## orthorhombic BaAgCd2 [No. 63]
r²SCAN results
⟨V_Bader⟩(Ba): 28.6 Å^3
⟨V_Bader⟩(Ag): 25.0 Å^3
⟨V_Bader⟩(Cd): 28.3 Å^3

## triclinic ZnInGaTe2S2 [No. 1]
r2SCAN+rVV10 results
n(Zn 3d) per atom summed over filled states: 10
occupied Zn 3d band center relative to the valence band maximum: -6.65 eV
n(In 5s) per atom summed over filled states: 1.0
occupied In 5s band center relative to the valence band maximum: -6.10 eV
n(In 5p) per atom summed over filled states: 1.6
n(Ga 4s) per atom summed over filled states: 1.0

## orthorhombic Ag2Te [No. 19]
r²SCAN results
reflectivity for light of wavelength 450 nm: 44 %
reflectivity for light of wavelength 550 nm: 46 %
reflectivity for light of wavelength 633 nm: 47 %
reflectivity for light of wavelength 650 nm: 47 %

## La2CuS4 [P21/c]
r²SCAN results
bulk elastic modulus: 65 GPa